Computed values

PBEsol ΔSCF on r2SCAN+rVV10 geometries run on hydroxylated wurtzite ZnO(0001), with 5.6 bridging OH per nm², surface Zn atom (bonded to 4 O; 1.3 Å below the adsorbate-free surface's top heavy atom; Zn-O 1.96 to 2.02 Å; one of 2 alike) beside the adsorbed product of the step O-H* + O-GaMe2* → (O)2GaMe* + CH4 (earlier: GaMe3 binds at O-H and loses Me as CH4), coverage 0.92 per nm² (remark: its lab check passed, but had no case like this; the slab has an unscreened polarization field; the slab's own field lowers the top's lines by roughly 0.2 eV against the substrate's; its calibration, in a metal, may not carry over; the product may have lower forms) finished: Zn 2p3/2 binding energy (referenced to the vacuum level of the adsorbate-free surface, calibrated to one measured line) = 1023.93 eV